First-principles data

[PBE0] A-type lanthanum oxide, Si–vacancy complex (Si(La)–V(La)) (remark: the host may rearrange around Si_La–v_La(+1); Si_La–v_La can rearrange into a lower defect; the host may rearrange around v_La(0)): pair binding energy for (Si(La)–V(La))^+ formed from Si(La)^+ + V(La)^0 (> 0 is attractive) = 0.66 eV
[DD-RSH-CAM] kesterite-type Ag2ZnGeS4, S monovacancy: (2+/0) defect level above the top of the valence band = 1.03 eV, (2+/0) defect level below the bottom of the conduction band = 1.65 eV
[HSE] RbAg3S2 in C2/m, interstitial H (remark: further charges may be stable): (+/-) defect level above the top of the valence band = 1.07 eV, (+/-) defect level below the bottom of the conduction band = 0.07 eV
[r2SCAN+rVV10] NiVTe4 in C2/m: single-layer work function Φ = 5.10 eV, geometric thickness of one layer (without vdW radii) = 3.24 Å, bulk interlayer spacing = 5.94 Å, minimum interlayer atom–atom distance = 3.66 Å
[r²SCAN] Ba6In2O in Fm-3m, (210) surface, ending in half a plane of Ba2In2 over Ba: mean tensile surface stress (τ_11 + τ_22)/2 = 0.3 N/m
[r2SCAN with HSE06 band edges] M-LiTa3O8, F-on-O substitution, site 8f at 0.15 0.05 0.06 (remark: further charges may be stable): (+/0) defect level above the top of the valence band = 4.61 eV, (+/0) defect level below the bottom of the conduction band = 0.33 eV
[r2SCAN with HSE06 band edges] PbAs2O6 in P-31m, Cl-on-O substitution (remark: further charges may be stable): ZPL (h⁺ capture at q = -1) = 2.45 eV, Franck–Condon shift for hole capture at charge -1 = 1.41 eV, mean phonon energy E_ph for capture of a hole by the -1 charge state = 50 meV, lower limit of the Huang-Rhys parameter for hole capture at q = -1 = 28.2, classical energy barrier for hole capture by multiphonon emission at charge -1 = 0.19 eV, luminescence peak if a centre of charge -1 captures a hole radiatively = 1.04 eV
[HSE] Ba3SrMo4O16 in P1, (001) surface, ending in Sr over O, from the bulk band edges: conduction band minimum below the vacuum level = 1.56 eV
[r2SCAN with HSE06 band edges] AuAsO4 in C2/c, Cr on As's site: (+/0) defect level above the top of the valence band = 1.30 eV, (+/0) defect level below the bottom of the conduction band = 2.42 eV, (0/-) defect level above the top of the valence band = 3.04 eV, (0/-) defect level below the bottom of the conduction band = 0.67 eV
[r²SCAN] CaTi4(PO4)6 in R-3: E above hull = 0.0 meV/atom, cohesion energy = 5.97 eV atom⁻¹, theoretical density = 2.96 g cm⁻³
[r²SCAN] berlinite-type gallium phosphate: E_form = -2.31 eV atom⁻¹ [expt.: formation enthalpy = -1413 kJ/mol, or -2.441 eV/atom (trigonal)]
[RPA+ on r2SCAN's orbitals] BN, Al migration by the interstitial mechanism, hexagonal, charge +1 (remark: this method missed its lab check): migration barrier in the (0 0 1) plane = 0.10 eV
[HSE] bixbyite In2O3 in Ia-3, Sn on In's site next to Ti on In's site: pair binding energy for Fermi level at the host's own trapped hole's level (> 0 is attractive) = -0.34 eV, pair binding energy for Fermi energy at mid-gap (> 0 is attractive) = -0.34 eV, pair binding energy for Fermi energy at the conduction band edge (> 0 is attractive) = -0.34 eV, pair binding energy for neutral defects (> 0 is attractive) = -0.34 eV
[r2SCAN+rVV10 with HSE06 band edges] Rb3Ac2BiS6 in C2/m, Ac on Rb's site, site 4g at 0 0.33 0, in the growth that favours it most (remark: further charges may be stable): formation energy with the Fermi level at midgap = 0.93 eV
[r2SCAN+rVV10] La5Si2Bi2 in Cmce, (001) surface plane, terminated by 2 La over Si: mean tensile surface stress (τ_11 + τ_22)/2 = 0.3 N/m
[HSE] wurtzite aluminum nitride in P63mc, C–Ca complex (C(N)–Ca(Al)) (remark: C_N–Ca_Al(+4) may not be converged; shallow levels aren't counted): maximum stable charge = 4 e